DFT results

Compound  Symmetry  Theory  Lattice constant a [Å]  Lattice constant c [Å]
strontium titanium manganese oxide Sr4Ti2MnO10  I4/mmm  PBE+U  3.930  28.17